Computed values

transition-state theory with Eckart tunneling on ωB97M-V//ωB97X-D3(BJ) run on the gas-phase abstraction Ir(EtCp)(cod) + CH3 → Ir(cyclo[CH2CH2CHCHCH2CHCHCH])(EtCp) + CH4, cod: 1,5-cyclooctadiene (remark: not checked against measurements) finished: log10 rate constant (cm3 molecule-1 s-1, 100 °C, high-P limit) = -17.8, log10 rate constant (cm3 molecule-1 s-1, 200 °C, high-P limit) = -16.9, log10 rate constant (cm3 molecule-1 s-1, 300 °C, high-P limit) = -16.3, log10 rate constant (cm3 molecule-1 s-1, 400 °C, high-P limit) = -15.8
transition-state theory with Eckart tunneling on PW6B95-D3(BJ)//ωB97X-D3(BJ) run on gas-phase silyl group transfer between SiCl4 and SiH2Cl2 producing SiHCl2SiCl3 and HCl (remark: not checked against measurements) finished: log10 rate constant (cm3 molecule-1 s-1, 100 °C, high-P limit) = -51.1, log10 rate constant (cm3 molecule-1 s-1, 200 °C, high-P limit) = -43.3, log10 rate constant (cm3 molecule-1 s-1, 300 °C, high-P limit) = -38.1, log10 rate constant (cm3 molecule-1 s-1, 400 °C, high-P limit) = -34.5
transition-state theory with Eckart tunneling on ωB97M-V//ωB97X-D3(BJ) run on gas-phase reaction HfCl4 + SiH(OSiH3)3 → HfHCl3 + SiCl(OSiH3)3, second reactant: a molecular model of a hydride; surface modeled: silica (remark: not checked against measurements; another of the model's groups binds in the highest saddle, which may lie too low) finished: log10 rate constant (cm3 molecule-1 s-1, 100 °C, high-P limit) = -24.4, log10 rate constant (cm3 molecule-1 s-1, 200 °C, high-P limit) = -22.7, log10 rate constant (cm3 molecule-1 s-1, 300 °C, high-P limit) = -21.5, log10 rate constant (cm3 molecule-1 s-1, 400 °C, high-P limit) = -20.6
transition-state theory with Eckart tunneling on PW6B95-D3(BJ)//ωB97X-D3(BJ) run on Ni(TMEDA)Cl2 + Si2H6 → NiH(TMEDA)Cl + SiH3SiH2Cl (ligand exchange, gas phase), tmeda: tetramethylethylenediamine (remark: not checked against measurements) finished: log10 rate constant (cm3 molecule-1 s-1, 100 °C, high-P limit) = -25.2, log10 rate constant (cm3 molecule-1 s-1, 200 °C, high-P limit) = -23.1, log10 rate constant (cm3 molecule-1 s-1, 300 °C, high-P limit) = -21.8, log10 rate constant (cm3 molecule-1 s-1, 400 °C, high-P limit) = -20.8
transition-state theory with Eckart tunneling on ωB97M-V//ωB97X-D3(BJ) run on vapor-phase reaction of Ir(acac)(CO)2 with SiH2Cl2 to form the oxidative-addition product IrH(SiHCl2)(acac)(CO)2, acac: acetylacetonate (remark: this method missed its lab check on rates; may be far slower at low pressure) finished: log10 rate constant (cm3 molecule-1 s-1, 100 °C, high-P limit) = -22.1, log10 rate constant (cm3 molecule-1 s-1, 200 °C, high-P limit) = -20.6, log10 rate constant (cm3 molecule-1 s-1, 300 °C, high-P limit) = -19.7, log10 rate constant (cm3 molecule-1 s-1, 400 °C, high-P limit) = -19.0
transition-state theory with Eckart tunneling on CCSD(T)//ωB97X-D3(BJ) run on bimolecular oxidative-addition reaction between Ru(CH2CHCHCH2)(CO)2(g) and HCl(g) producing RuH(CH2CHCHCH2)Cl(CO)2(g) (remark: the same calculation in ωB97M-V missed its lab check on rates; part of the path wasn't followed, so the barrier may be higher; overstated, as the saddle lies below the reactants; may be far slower at low pressure; its basis overbinds saddles with such heavy atoms, so the barrier is probably too low) finished: log10 rate constant (cm3 molecule-1 s-1, 100 °C, high-P limit) = -10.6, log10 rate constant (cm3 molecule-1 s-1, 200 °C, high-P limit) = -11.2, log10 rate constant (cm3 molecule-1 s-1, 300 °C, high-P limit) = -11.6, log10 rate constant (cm3 molecule-1 s-1, 400 °C, high-P limit) = -11.8
transition-state theory with Eckart tunneling on CCSD(T)//ωB97X-D3(BJ) run on gas-phase silyl group transfer between SiCl4 and SiH4 producing SiH3SiCl3 and HCl (remark: not checked against measurements) finished: log10 rate constant (cm3 molecule-1 s-1, 100 °C, high-P limit) = -51.6, log10 rate constant (cm3 molecule-1 s-1, 200 °C, high-P limit) = -43.3, log10 rate constant (cm3 molecule-1 s-1, 300 °C, high-P limit) = -37.8, log10 rate constant (cm3 molecule-1 s-1, 400 °C, high-P limit) = -34.0
transition-state theory with Eckart tunneling on PW6B95-D3(BJ)//ωB97X-D3(BJ) run on gas-phase protolysis Ir(C2H4)2Cp + CH3OH → Ir(C2H4)2(CH3O) + CpH (remark: the same calculation in ωB97M-V missed its lab check on rates) finished: log10 rate constant (cm3 molecule-1 s-1, 100 °C, high-P limit) = -35.4, log10 rate constant (cm3 molecule-1 s-1, 200 °C, high-P limit) = -29.9, log10 rate constant (cm3 molecule-1 s-1, 300 °C, high-P limit) = -27.0, log10 rate constant (cm3 molecule-1 s-1, 400 °C, high-P limit) = -25.1
transition-state theory with Eckart tunneling on ωB97M-V//ωB97X-D3(BJ) run on bimolecular gas-phase addition step N2H4 + MoO2Br2 → MoO(NH2NH)(OH)Br2 (remark: not checked against measurements; may be far slower at low pressure) finished: log10 rate constant (cm3 molecule-1 s-1, 100 °C, high-P limit) = -23.4, log10 rate constant (cm3 molecule-1 s-1, 200 °C, high-P limit) = -21.8, log10 rate constant (cm3 molecule-1 s-1, 300 °C, high-P limit) = -20.6, log10 rate constant (cm3 molecule-1 s-1, 400 °C, high-P limit) = -19.8
transition-state theory with Eckart tunneling on ωB97M-V//ωB97X-D3(BJ) run on the gas-phase oxidative addition Ni(PF3)3 + SiH4 → NiH(SiH3)(PF3)3 (remark: this method missed its lab check on rates; part of the path wasn't followed, so the barrier may be higher; needs a change of spin, so may be far slower; may be far slower at low pressure; a path in another spin may be far faster) finished: log10 of the HPL rate coefficient (cm³ molecule⁻¹ s⁻¹) on the triplet PES at 100 °C = -38.3, log10 of the HPL rate coefficient (cm³ molecule⁻¹ s⁻¹) on the triplet PES at 200 °C = -32.8, log10 of the HPL rate coefficient (cm³ molecule⁻¹ s⁻¹) on the triplet PES at 300 °C = -29.1, log10 of the HPL rate coefficient (cm³ molecule⁻¹ s⁻¹) on the triplet PES at 400 °C = -26.6
transition-state theory with Eckart tunneling on PBE0-D3(BJ)//ωB97X-D3(BJ) run on gas-phase reaction CH3C(O)OH + SiF(OSiH3)3 → HF + Si(OSiH3)3(OC(O)(CH3)), second reactant: a molecular model of a fluoride; surface modeled: silica (remark: not checked against measurements) finished: log10 rate constant (cm3 molecule-1 s-1, 100 °C, high-P limit) = -23.1, log10 rate constant (cm3 molecule-1 s-1, 200 °C, high-P limit) = -21.6, log10 rate constant (cm3 molecule-1 s-1, 300 °C, high-P limit) = -20.6, log10 rate constant (cm3 molecule-1 s-1, 400 °C, high-P limit) = -19.8
transition-state theory with Eckart tunneling on ωB97M-V//ωB97X-D3(BJ) run on protonolysis reaction HfCl4(g) + H2O2(g) → Hf(OOH)Cl3(g) + HCl(g) (remark: this method missed its lab check on rates) finished: log10 rate constant (cm3 molecule-1 s-1, 100 °C, high-P limit) = -14.0, log10 rate constant (cm3 molecule-1 s-1, 200 °C, high-P limit) = -14.0, log10 rate constant (cm3 molecule-1 s-1, 300 °C, high-P limit) = -13.9, log10 rate constant (cm3 molecule-1 s-1, 400 °C, high-P limit) = -13.8
transition-state theory with Eckart tunneling on PBE0-D3(BJ)//ωB97X-D3(BJ) run on gas-phase silyl group transfer between SiCl4 and SiHCl3 producing Si2Cl6 and HCl (remark: not checked against measurements) finished: log10 rate constant (cm3 molecule-1 s-1, 100 °C, high-P limit) = -51.4, log10 rate constant (cm3 molecule-1 s-1, 200 °C, high-P limit) = -43.6, log10 rate constant (cm3 molecule-1 s-1, 300 °C, high-P limit) = -38.5, log10 rate constant (cm3 molecule-1 s-1, 400 °C, high-P limit) = -34.9
transition-state theory with Eckart tunneling on PBE0-D3(BJ)//ωB97X-D3(BJ) (ωB97X-V for some structures) run on gas-phase reaction MoOF4 + HOSiH2OSiH2OH → Mo(OSiH2OSiH2OH)(OH)F4, second reactant: a molecular model of a pair of neighbouring silanols; surface modeled: silica (remark: not checked against measurements; a proton relay through the neighboring OH wasn't searched, and can be far lower) finished: log10 rate constant (cm3 molecule-1 s-1, 100 °C, high-P limit) = -25.7, log10 rate constant (cm3 molecule-1 s-1, 200 °C, high-P limit) = -23.7, log10 rate constant (cm3 molecule-1 s-1, 300 °C, high-P limit) = -22.3, log10 rate constant (cm3 molecule-1 s-1, 400 °C, high-P limit) = -21.3
transition-state theory with Eckart tunneling on CCSD(T)//ωB97X-D3(BJ) run on the gas-phase ligand exchange HfCl4 + SiH2I2 → HfCl3I + SiH2ClI (remark: not checked against measurements; its basis overbinds saddles with such heavy atoms, so the barrier is probably too low) finished: log10 rate constant (cm3 molecule-1 s-1, 100 °C, high-P limit) = -26.3, log10 rate constant (cm3 molecule-1 s-1, 200 °C, high-P limit) = -23.9, log10 rate constant (cm3 molecule-1 s-1, 300 °C, high-P limit) = -22.3, log10 rate constant (cm3 molecule-1 s-1, 400 °C, high-P limit) = -21.1
transition-state theory with Eckart tunneling on r²SCAN-D4//ωB97X-D3(BJ) run on the gas-phase reaction MoO2Br2 + Si(OH)2(OSiH3)2 → MoO2(OSi(OH)(OSiH3)2)Br + HBr, second reactant: a molecular model of a geminal silanol; surface modeled: silica (remark: not checked against measurements; another of the model's groups binds in the highest saddle, which may lie too low) finished: log10 rate constant (cm3 molecule-1 s-1, 100 °C, high-P limit) = -21.0, log10 rate constant (cm3 molecule-1 s-1, 200 °C, high-P limit) = -20.2, log10 rate constant (cm3 molecule-1 s-1, 300 °C, high-P limit) = -19.6, log10 rate constant (cm3 molecule-1 s-1, 400 °C, high-P limit) = -19.2
transition-state theory with Eckart tunneling on PW6B95-D3(BJ)//ωB97X-D3(BJ) run on gas-phase formation of GeH3CH2CH3 and ZnH(C2H5) from GeH4 and Zn(C2H5)2 via ligand exchange (remark: not checked against measurements) finished: log10 rate constant (cm3 molecule-1 s-1, 100 °C, high-P limit) = -34.8, log10 rate constant (cm3 molecule-1 s-1, 200 °C, high-P limit) = -30.4, log10 rate constant (cm3 molecule-1 s-1, 300 °C, high-P limit) = -27.4, log10 rate constant (cm3 molecule-1 s-1, 400 °C, high-P limit) = -25.3
transition-state theory with Eckart tunneling on CCSD(T)//ωB97X-D3(BJ) run on bimolecular oxidative-addition reaction between RhCl(CO)(g) and NH3(g) producing RhH(NH2)Cl(CO)(g) (remark: the same calculation in ωB97M-V missed its lab check on rates; needs a change of spin, so may be far slower; may be far slower at low pressure; its basis overbinds saddles with such heavy atoms, so the barrier is probably too low) finished: log10 of the high-pressure-limit rate constant (cm³ molecule⁻¹ s⁻¹) for the singlet pathway at 100 °C = -14.0, log10 of the high-pressure-limit rate constant (cm³ molecule⁻¹ s⁻¹) for the singlet pathway at 200 °C = -13.7, log10 of the high-pressure-limit rate constant (cm³ molecule⁻¹ s⁻¹) for the singlet pathway at 300 °C = -13.5, log10 of the high-pressure-limit rate constant (cm³ molecule⁻¹ s⁻¹) for the singlet pathway at 400 °C = -13.3
transition-state theory with Eckart tunneling on PBE0-D3(BJ)//ωB97X-D3(BJ) run on the gas-phase oxidative addition NbCp(CO)3 + SiH4 → NbH(SiH3)Cp(CO)3 (remark: the same calculation in ωB97M-V missed its lab check on rates; in ωB97M-V at 300 °C it's limited by collisions, so only an upper bound; overstated, as the saddle lies below the reactants; may be far slower at low pressure) finished: log10 rate constant (cm3 molecule-1 s-1, 100 °C, high-P limit) = -9.4, log10 rate constant (cm3 molecule-1 s-1, 200 °C, high-P limit) = -9.3, log10 rate constant (cm3 molecule-1 s-1, 300 °C, high-P limit) = -9.3, log10 rate constant (cm3 molecule-1 s-1, 400 °C, high-P limit) = -9.3
transition-state theory with Eckart tunneling on ωB97M-V//ωB97X-D3(BJ) run on gas-phase reaction Si(CH3)3(NHSi(CH3)3) + SiF(OSiH3)3 → SiF(CH3)3 + Si(CH3)3(NHSi(OSiH3)3), second reactant: a molecular model of a fluoride; surface modeled: silica (remark: not checked against measurements; part of the path wasn't followed, so the barrier may be higher) finished: log10 rate constant (cm3 molecule-1 s-1, 100 °C, high-P limit) = -31.5, log10 rate constant (cm3 molecule-1 s-1, 200 °C, high-P limit) = -28.8, log10 rate constant (cm3 molecule-1 s-1, 300 °C, high-P limit) = -26.9, log10 rate constant (cm3 molecule-1 s-1, 400 °C, high-P limit) = -25.6
transition-state theory with Eckart tunneling on r²SCAN-D4//ωB97X-D3(BJ) run on gas-phase reaction RuO4 + SiCl(OSiH3)3 → RuO3(OSi(OSiH3)3)Cl, second reactant: a molecular model of a chloride; surface modeled: silica (remark: not checked against measurements) finished: log10 rate constant (cm3 molecule-1 s-1, 100 °C, high-P limit) = -33.3, log10 rate constant (cm3 molecule-1 s-1, 200 °C, high-P limit) = -29.6, log10 rate constant (cm3 molecule-1 s-1, 300 °C, high-P limit) = -27.2, log10 rate constant (cm3 molecule-1 s-1, 400 °C, high-P limit) = -25.4
transition-state theory with Eckart tunneling on ωB97M-V//ωB97X-D3(BJ) run on the gas-phase reaction HfCl4 + Si(NH2)3 → HfCl3 + SiCl(NH2)3, second reactant: a molecular model of a K centre, which is a threefold Si with an unpaired electron; surface modeled: silicon nitride (remark: not checked against measurements; in ωB97M-V at 300 °C it's limited by collisions, so only an upper bound; the pair has a much lower bound form, so the molecule may stay on the site instead; another of the model's groups binds in the highest saddle, which may lie too low; overstated, as the saddle lies below the reactants; the pair may be trapped as a complex; strong spin-orbit coupling is left out) finished: log10 rate constant (cm3 molecule-1 s-1, 100 °C, high-P limit) = -9.6, log10 rate constant (cm3 molecule-1 s-1, 200 °C, high-P limit) = -9.5, log10 rate constant (cm3 molecule-1 s-1, 300 °C, high-P limit) = -9.7, log10 rate constant (cm3 molecule-1 s-1, 400 °C, high-P limit) = -10.4
transition-state theory with Eckart tunneling on PW6B95-D3(BJ)//ωB97X-D3(BJ) run on gas-phase reaction RuCp2 + SiF(OSiH3)3 → RuCpF + Si(OSiH3)3(cyclo[CHCHCHCHCH]), second reactant: a molecular model of a fluoride; surface modeled: silica (remark: not checked against measurements; in ωB97M-V at 300 °C it's limited by the products' separation, so only an upper bound) finished: log10 rate constant (cm3 molecule-1 s-1, 100 °C, high-P limit) = -59.9, log10 rate constant (cm3 molecule-1 s-1, 200 °C, high-P limit) = -48.8, log10 rate constant (cm3 molecule-1 s-1, 300 °C, high-P limit) = -41.5, log10 rate constant (cm3 molecule-1 s-1, 400 °C, high-P limit) = -36.4
transition-state theory with Eckart tunneling on PW6B95-D3(BJ)//ωB97X-D3(BJ) run on gas-phase protolysis MoCp(CO)2(NO) + N2H4 → Mo(NH2NH)(CO)2(NO) + CpH (remark: the same calculation in ωB97M-V missed its lab check on rates) finished: log10 rate constant (cm3 molecule-1 s-1, 100 °C, high-P limit) = -32.6, log10 rate constant (cm3 molecule-1 s-1, 200 °C, high-P limit) = -29.0, log10 rate constant (cm3 molecule-1 s-1, 300 °C, high-P limit) = -26.6, log10 rate constant (cm3 molecule-1 s-1, 400 °C, high-P limit) = -24.8
transition-state theory with Eckart tunneling on PW6B95-D3(BJ)//ωB97X-D3(BJ) run on bimolecular gas-phase addition step SiH4 + WO2Cl2 → W(SiH3O)(OH)Cl2 (remark: not checked against measurements; needs a change of spin, so may be far slower; may be far slower at low pressure; a path in another spin may be far faster; strong spin-orbit coupling is left out) finished: log10 of the high-pressure-limit rate constant (cm³ molecule⁻¹ s⁻¹) for the singlet pathway at 100 °C = -41.0, log10 of the high-pressure-limit rate constant (cm³ molecule⁻¹ s⁻¹) for the singlet pathway at 200 °C = -35.3, log10 of the high-pressure-limit rate constant (cm³ molecule⁻¹ s⁻¹) for the singlet pathway at 300 °C = -31.5, log10 of the high-pressure-limit rate constant (cm³ molecule⁻¹ s⁻¹) for the singlet pathway at 400 °C = -28.8
transition-state theory with Eckart tunneling on PW6B95-D3(BJ)//ωB97X-D3(BJ) run on gas-phase reaction MoO2Br2 + SiF(OSiH3)3 → MoO(OSi(OSiH3)3)Br2F, second reactant: a molecular model of a fluoride; surface modeled: silica (remark: not checked against measurements; part of the path wasn't followed, so the barrier may be higher) finished: log10 rate constant (cm3 molecule-1 s-1, 100 °C, high-P limit) = -27.8, log10 rate constant (cm3 molecule-1 s-1, 200 °C, high-P limit) = -25.5, log10 rate constant (cm3 molecule-1 s-1, 300 °C, high-P limit) = -23.9, log10 rate constant (cm3 molecule-1 s-1, 400 °C, high-P limit) = -22.8
transition-state theory with Eckart tunneling on PBE0-D3(BJ)//ωB97X-D3(BJ) run on gas-phase reaction HfCpCl3 + Si(CH3)(OSiH3)3 → Hf(CH3)Cl3 + Si(OSiH3)3(cyclo[CHCHCHCHCH]), second reactant: a molecular model of a methyl; surface modeled: a low-k organosilicate (remark: not checked against measurements; another of the model's groups binds in the highest saddle, which may lie too low; part of the path wasn't followed, so the barrier may be higher) finished: log10 rate constant (cm3 molecule-1 s-1, 100 °C, high-P limit) = -49.9, log10 rate constant (cm3 molecule-1 s-1, 200 °C, high-P limit) = -43.1, log10 rate constant (cm3 molecule-1 s-1, 300 °C, high-P limit) = -38.6, log10 rate constant (cm3 molecule-1 s-1, 400 °C, high-P limit) = -35.4
transition-state theory with Eckart tunneling on PW6B95-D3(BJ)//ωB97X-D3(BJ) run on the gas-phase protolysis Ru(C2H5)Cp(CO)2 + CH3OH → Ru(CH3O)Cp(CO)2 + C2H6 (remark: the same calculation in ωB97M-V missed its lab check on rates) finished: log10 rate constant (cm3 molecule-1 s-1, 100 °C, high-P limit) = -43.6, log10 rate constant (cm3 molecule-1 s-1, 200 °C, high-P limit) = -37.5, log10 rate constant (cm3 molecule-1 s-1, 300 °C, high-P limit) = -33.5, log10 rate constant (cm3 molecule-1 s-1, 400 °C, high-P limit) = -30.7
transition-state theory with Eckart tunneling on r²SCAN-D4//ωB97X-D3(BJ) run on the gas-phase abstraction Mo(PhEt)2 + OH → Mo(cyclo[C(CHCH3)CHCHCHCHCH])(PhEt) + H2O, PhEt: ethylbenzene (remark: not checked against measurements; in ωB97M-V at 300 °C it's limited by collisions, so only an upper bound; overstated, as the saddle lies below the reactants) finished: log10 rate constant (cm3 molecule-1 s-1, 100 °C, high-P limit) = -9.3, log10 rate constant (cm3 molecule-1 s-1, 200 °C, high-P limit) = -9.2, log10 rate constant (cm3 molecule-1 s-1, 300 °C, high-P limit) = -9.2, log10 rate constant (cm3 molecule-1 s-1, 400 °C, high-P limit) = -9.1
transition-state theory with Eckart tunneling on PW6B95-D3(BJ)//ωB97X-D3(BJ) run on gas-phase protolysis Ir(C2H4)2Cp + HCOOH → Ir(C2H4)2(HCOO) + CpH (remark: the same calculation in ωB97M-V missed its lab check on rates) finished: log10 rate constant (cm3 molecule-1 s-1, 100 °C, high-P limit) = -31.6, log10 rate constant (cm3 molecule-1 s-1, 200 °C, high-P limit) = -28.2, log10 rate constant (cm3 molecule-1 s-1, 300 °C, high-P limit) = -25.9, log10 rate constant (cm3 molecule-1 s-1, 400 °C, high-P limit) = -24.3
transition-state theory with Eckart tunneling on CCSD(T)//ωB97X-D3(BJ) run on protonolysis reaction Ti(CH3)Cl3(g) + HCl(g) → TiCl4(g) + CH4(g) (remark: the same calculation in ωB97M-V missed its lab check on rates; its basis overbinds saddles with such heavy atoms, so the barrier is probably too low) finished: log10 rate constant (cm3 molecule-1 s-1, 100 °C, high-P limit) = -22.0, log10 rate constant (cm3 molecule-1 s-1, 200 °C, high-P limit) = -20.2, log10 rate constant (cm3 molecule-1 s-1, 300 °C, high-P limit) = -19.0, log10 rate constant (cm3 molecule-1 s-1, 400 °C, high-P limit) = -18.2
transition-state theory with Eckart tunneling on PBE0-D3(BJ)//ωB97X-D3(BJ) run on gas-phase silyl group transfer between MoOCl3 and SiHCl3 producing MoO(SiCl3)Cl2 and HCl (remark: not checked against measurements) finished: log10 rate constant (cm3 molecule-1 s-1, 100 °C, high-P limit) = -29.8, log10 rate constant (cm3 molecule-1 s-1, 200 °C, high-P limit) = -26.7, log10 rate constant (cm3 molecule-1 s-1, 300 °C, high-P limit) = -24.7, log10 rate constant (cm3 molecule-1 s-1, 400 °C, high-P limit) = -23.2